Calculated properties

compound & system & theory & remark & nuclear quadrupole coupling constant C_Q of ¹⁷O [MHz] \\
\hline
amorphous InGaZnO4 of low density (4.75 g/cm³) & O atom (bonded to 1 In and 2 Ga; to 1 In, 1 Ga and 1 Zn without the defect; 2.60 Å from the defect) at an O vacancy (charge +2; the missing O was bonded to 1 In, 1 Ga and 1 Zn; nearest metals Ga at 2.1 Å, In at 2.5 Å, Zn at 2.5 Å, In at 3.3 Å and Ga at 3.4 Å) & LAK on r2SCAN geometries & such values missed their lab check; a learned potential made the glass & 4.49 \\